Computed values

With r2SCAN+rVV10, we obtain for CsAl(NH2)4 (P4/n) an electrons per atom (filled shells, H 1s) of 0.4 and a band centre from the valence band top (filled shells, H 1s) of -5.92 eV.
Calculations on BaSrAmHfO6 (P-1) with r2SCAN yield an electrons per atom (filled shells, Hf 5d) of 1.8, a band centre from the valence band top (filled shells, Hf 5d) of -4.04 eV, an electrons per atom (filled shells, O 2p) of 5.0 and a band centre from the valence band top (filled shells, O 2p) of -3.06 eV.
Calculations on C16H15CdClN2O2S (P-1) with r2SCAN+rVV10 yield an electrons per atom (filled shells, Cl 3p) of 5.7 and a band centre from the valence band top (filled shells, Cl 3p) of -2.49 eV.
Calculations on K2Cd(TeO3)2 (R-3m) with r2SCAN yield an electrons per atom (filled shells, K 3p) of 6.0, a band centre from the valence band top (filled shells, K 3p) of -11.73 eV, an electrons per atom (filled shells, Cd 4d) of 9.9, a band centre from the valence band top (filled shells, Cd 4d) of -6.05 eV, an electrons per atom (filled shells, Te 5s) of 1.2 and a band centre from the valence band top (filled shells, Te 5s) of -7.79 eV.
Calculations on Ca4PtGa (C2/c) with r2SCAN yield an electrons per atom (filled shells, Pt 5d) of 9.5, a band centre from the Fermi level (filled shells, Pt 5d) of -3.18 eV, an electrons per atom (filled shells, Ga 4s) of 1.7, a band centre from the Fermi level (filled shells, Ga 4s) of -5.82 eV, an electrons per atom (filled shells, Ga 4p) of 3.6 and a band centre from the Fermi level (filled shells, Ga 4p) of -1.09 eV.
With r2SCAN, we obtain for Pb2CoPaS5 (Cmc21) an electrons per atom (filled shells, Pa 5f) of 1.7, a band centre from the valence band top (filled shells, Pa 5f) of -2.20 eV, an electrons per atom (filled shells, S 3p) of 4.5 and a band centre from the valence band top (filled shells, S 3p) of -3.38 eV.
Calculations on BiInBr4 (C2/c) with r2SCAN+rVV10 yield an electrons per atom (filled shells, Br 4p) of 5.3 and a band centre from the valence band top (filled shells, Br 4p) of -2.42 eV.
Calculations on W3Mo2Cr (Cmmm) with r2SCAN yield an electrons per atom (filled shells, W 5d) of 4.8, a band centre from the Fermi level (filled shells, W 5d) of -3.08 eV, an electrons per atom (filled shells, Mo 4d) of 5.3, a band centre from the Fermi level (filled shells, Mo 4d) of -3.08 eV, an electrons per atom (filled shells, Cr 3d) of 5.2 and a band centre from the Fermi level (filled shells, Cr 3d) of -2.23 eV.
Calculations on La3Co2Ge4 (C2/m) with r2SCAN yield an electrons per atom (filled shells, Ge 4s) of 1.4, a band centre from the Fermi level (filled shells, Ge 4s) of -8.57 eV, an electrons per atom (filled shells, Ge 4p) of 2.9 and a band centre from the Fermi level (filled shells, Ge 4p) of -2.60 eV.
Calculations on CdPaI2F6 (Cmmm) with r2SCAN+rVV10 yield an electrons per atom (filled shells, I 5p) of 5.1, a band centre from the Fermi level (filled shells, I 5p) of -2.80 eV, an electrons per atom (filled shells, F 2p) of 5.4 and a band centre from the Fermi level (filled shells, F 2p) of -5.95 eV.
With r2SCAN, we obtain for LaGaGe2 (P4/mmm) an electrons per atom (filled shells, La 5d) of 2.5, a band centre from the Fermi level (filled shells, La 5d) of -3.04 eV, an electrons per atom (filled shells, La 4f) of 0.2, a band centre from the Fermi level (filled shells, La 4f) of -1.42 eV, an electrons per atom (filled shells, Ga 4s) of 1.3 and a band centre from the Fermi level (filled shells, Ga 4s) of -5.49 eV.
With r2SCAN+rVV10, we obtain for NaIn2PaTe4 (P2/m) an electrons per atom (filled shells, In 5s) of 1.7, a band centre from the Fermi level (filled shells, In 5s) of -3.85 eV, an electrons per atom (filled shells, In 5p) of 1.3, an electrons per atom (filled shells, Pa 6d) of 2.8, an electrons per atom (filled shells, Pa 5f) of 1.8 and a band centre from the Fermi level (filled shells, Pa 5f) of -1.03 eV.
With r2SCAN, we obtain for CeIrSi3 (I4mm) an electrons per atom (filled shells, Ce 5d) of 2.3, a band centre from the Fermi level (filled shells, Ce 5d) of -3.54 eV, an electrons per atom (filled shells, Ce 4f) of 1.2, a band centre from the Fermi level (filled shells, Ce 4f) of -0.56 eV, an electrons per atom (filled shells, Ir 5d) of 8.1 and a band centre from the Fermi level (filled shells, Ir 5d) of -3.93 eV.
Calculations on Fr2ZrTe3O12 (R-3m) with r2SCAN yield an electrons per atom (filled shells, Zr 4d) of 1.8, a band centre from the valence band top (filled shells, Zr 4d) of -3.03 eV, an electrons per atom (filled shells, Te 5s) of 0.7, a band centre from the valence band top (filled shells, Te 5s) of -9.65 eV, an electrons per atom (filled shells, Te 5p) of 1.2 and a band centre from the valence band top (filled shells, Te 5p) of -5.54 eV.
With r2SCAN, we obtain for Mg2SbN (P63/mmc) an electrons per atom (filled shells, Sb 5s) of 1.9, a band centre from the Fermi level (filled shells, Sb 5s) of -8.99 eV, an electrons per atom (filled shells, Sb 5p) of 3.7, a band centre from the Fermi level (filled shells, Sb 5p) of -2.77 eV, an electrons per atom (filled shells, N 2p) of 5.1 and a band centre from the Fermi level (filled shells, N 2p) of -2.29 eV.
With r2SCAN+U+rVV10, we obtain for CrCl3·6H2O (C2/c) an electrons per atom (filled shells, Cr 3d) of 4.1, a band centre from the valence band top (filled shells, Cr 3d) of -2.05 eV, an electrons per atom (filled shells, O 2p) of 5.0, a band centre from the valence band top (filled shells, O 2p) of -5.05 eV, an electrons per atom (filled shells, H 1s) of 0.4 and a band centre from the valence band top (filled shells, H 1s) of -7.67 eV.
Calculations on Y2(SO4)3 (yttrium sulfate) (R-3c) with r2SCAN yield an electrons per atom (filled shells, Y 4d) of 1.1, a band centre from the valence band top (filled shells, Y 4d) of -4.02 eV, an electrons per atom (filled shells, S 3p) of 1.2, a band centre from the valence band top (filled shells, S 3p) of -6.07 eV, an electrons per atom (filled shells, O 2p) of 4.9 and a band centre from the valence band top (filled shells, O 2p) of -2.67 eV.
Calculations on Cs2TlNpCl6 (Pmmn) with r2SCAN+U yield an electrons per atom (filled shells, Np 5f) of 4.2, a band centre from the valence band top (filled shells, Np 5f) of -0.28 eV, an electrons per atom (filled shells, Cl 3p) of 5.5 and a band centre from the valence band top (filled shells, Cl 3p) of -3.16 eV.
Calculations on CsCoTiSe3 (P21/m) with r2SCAN+rVV10 yield an electrons per atom (filled shells, Se 4p) of 4.8 and a band centre from the valence band top (filled shells, Se 4p) of -3.28 eV.
Calculations on BiInSn2Te5 (Cmc21) with r2SCAN+rVV10 yield an electrons per atom (filled shells, Sn 5s) of 1.9, a band centre from the valence band top (filled shells, Sn 5s) of -5.88 eV, an electrons per atom (filled shells, Sn 5p) of 1.9, an electrons per atom (filled shells, Te 5s) of 1.8, a band centre from the valence band top (filled shells, Te 5s) of -10.68 eV and an electrons per atom (filled shells, Te 5p) of 4.3.
Calculations on GeTe (P3m1) with r2SCAN+rVV10 yield an electrons per atom (filled shells, Te 5p) of 4.0 and a band centre from the Fermi level (filled shells, Te 5p) of -3.56 eV.
With r2SCAN, we obtain for Mn5GeB2 (I4/mcm) an electrons per atom (filled shells, B 2p) of 2.8 and a band centre from the Fermi level (filled shells, B 2p) of -4.53 eV.
With r2SCAN, we obtain for BiRh3O6 (Cmmm) an electrons per atom (filled shells, Bi 6s) of 1.7, a band centre from the Fermi level (filled shells, Bi 6s) of -9.87 eV, an electrons per atom (filled shells, Bi 6p) of 1.3, a band centre from the Fermi level (filled shells, Bi 6p) of -5.41 eV, an electrons per atom (filled shells, Rh 4d) of 7.3 and a band centre from the Fermi level (filled shells, Rh 4d) of -2.73 eV.
With r2SCAN, we obtain for Na2Cr2SiSe6 (C2/m) an electrons per atom (filled shells, Cr 3d) of 4.7, a band centre from the valence band top (filled shells, Cr 3d) of -1.93 eV, an electrons per atom (filled shells, Si 3p) of 2.3, an electrons per atom (filled shells, Se 4p) of 4.7 and a band centre from the valence band top (filled shells, Se 4p) of -2.54 eV.
Calculations on Pt2InSn2 (P63/mmc) with r2SCAN yield an electrons per atom (filled shells, Sn 5s) of 1.4, a band centre from the Fermi level (filled shells, Sn 5s) of -7.57 eV, an electrons per atom (filled shells, Sn 5p) of 2.4 and a band centre from the Fermi level (filled shells, Sn 5p) of -3.85 eV.
Calculations on Y12Co6Ga (Im-3) with r2SCAN yield an electrons per atom (filled shells, Ga 4p) of 2.7 and a band centre from the Fermi level (filled shells, Ga 4p) of -1.28 eV.
With r2SCAN+rVV10, we obtain for TaPtS5 (Cmcm) an electrons per atom (filled shells, Pt 5d) of 8.2, a band centre from the Fermi level (filled shells, Pt 5d) of -3.94 eV, an electrons per atom (filled shells, Ta 5d) of 3.6, an electrons per atom (filled shells, S 3p) of 4.4 and a band centre from the Fermi level (filled shells, S 3p) of -3.11 eV.
With r2SCAN, we obtain for LaPtAuIn (F-43m) an electrons per atom (filled shells, Au 5d) of 9.6, a band centre from the Fermi level (filled shells, Au 5d) of -4.77 eV, an electrons per atom (filled shells, In 5s) of 1.3, a band centre from the Fermi level (filled shells, In 5s) of -5.51 eV, an electrons per atom (filled shells, In 5p) of 2.0 and a band centre from the Fermi level (filled shells, In 5p) of -3.10 eV.
With r2SCAN, we obtain for CaAu4Zn6 (P-6m2) an electrons per atom (filled shells, Au 5d) of 9.8, a band centre from the Fermi level (filled shells, Au 5d) of -5.10 eV, an electrons per atom (filled shells, Zn 3d) of 10 and a band centre from the Fermi level (filled shells, Zn 3d) of -7.60 eV.
Calculations on Tl2MnSnF6 (R-3) with r2SCAN+U yield an electrons per atom (filled shells, Tl 6s) of 1.9, a band centre from the valence band top (filled shells, Tl 6s) of -4.21 eV, an electrons per atom (filled shells, Tl 6p) of 0.5, a band centre from the valence band top (filled shells, Tl 6p) of -4.76 eV, an electrons per atom (filled shells, Mn 3d) of 5.1 and a band centre from the valence band top (filled shells, Mn 3d) of -2.30 eV.
Calculations on Sc5Co2Ga (I4/mcm) with r2SCAN yield an electrons per atom (filled shells, Sc 3d) of 1.8, a band centre from the Fermi level (filled shells, Sc 3d) of -1.59 eV, an electrons per atom (filled shells, Co 3d) of 8.0, a band centre from the Fermi level (filled shells, Co 3d) of -1.80 eV, an electrons per atom (filled shells, Ga 4s) of 1.3 and a band centre from the Fermi level (filled shells, Ga 4s) of -6.47 eV.
Calculations on GdIr2B2 (Fddd) with r2SCAN yield an electrons per atom (filled shells, B 2p) of 2.5 and a band centre from the Fermi level (filled shells, B 2p) of -4.60 eV.